Computed values

According to r2SCAN+rVV10, a 5-layer stack of WSe2 in AbA BcB CaC AbA BaB stacking (sites lettered from the bottom, anions in capitals) (remark: not checked against measurements) has a conduction band minimum at 0.53 of the way along Γ–K relative to the top vacuum level of -3.879 eV, a layer-projected weight of the conduction band minimum (CBM) on layer 1 from the bottom of 24 %, a layer-projected weight of the conduction band minimum (CBM) on layer 2 from the bottom of 37 %, a layer-projected weight of the conduction band minimum (CBM) on layer 3 from the bottom of 25 %, a layer-projected weight of the conduction band minimum (CBM) on layer 4 from the bottom of 11 % and a layer-projected weight of the conduction band minimum (CBM) on layer 5 from the bottom of 4 %.

According to rev-vdW-DF2 with spin-orbit coupling, a 5-layer stack of WS2 in AbA CaC AbA BaB AcA stacking (sites lettered from the bottom, anions in capitals) (remark: not checked against measurements) has a conduction band minimum at 0.53 of the way along Γ–K relative to the top vacuum level of -4.461 eV, a layer-projected weight of the conduction band minimum (CBM) on layer 1 from the bottom of 16 %, a layer-projected weight of the conduction band minimum (CBM) on layer 2 from the bottom of 47 %, a layer-projected weight of the conduction band minimum (CBM) on layer 3 from the bottom of 30 %, a layer-projected weight of the conduction band minimum (CBM) on layer 4 from the bottom of 6 % and a layer-projected weight of the conduction band minimum (CBM) on layer 5 from the bottom of 1 %.

At the rev-vdW-DF2 with spin-orbit coupling level, a 5-layer stack of MoS2 in AbA CaC AbA CaC AcA stacking (sites lettered from the bottom, anions in capitals) (remark: not checked against measurements) shows a conduction band minimum at 0.53 of the way along Γ–K relative to the top vacuum level of -4.578 eV, a layer-projected weight of the conduction band minimum (CBM) on layer 1 from the bottom of 6 %, a layer-projected weight of the conduction band minimum (CBM) on layer 2 from the bottom of 23 %, a layer-projected weight of the conduction band minimum (CBM) on layer 3 from the bottom of 24 %, a layer-projected weight of the conduction band minimum (CBM) on layer 4 from the bottom of 33 % and a layer-projected weight of the conduction band minimum (CBM) on layer 5 from the bottom of 13 %.

According to rev-vdW-DF2 with spin-orbit coupling, a 5-layer stack of BN in Ab Bc Ab Ba Cb stacking (sites lettered from the bottom, anions in capitals) (remark: not checked against measurements) has a conduction band minimum at M relative to the top vacuum level of -1.926 eV, a layer-projected weight of the conduction band minimum (CBM) on layer 1 from the bottom of 3 %, a layer-projected weight of the conduction band minimum (CBM) on layer 2 from the bottom of 28 %, a layer-projected weight of the conduction band minimum (CBM) on layer 3 from the bottom of 37 %, a layer-projected weight of the conduction band minimum (CBM) on layer 4 from the bottom of 26 % and a layer-projected weight of the conduction band minimum (CBM) on layer 5 from the bottom of 7 %.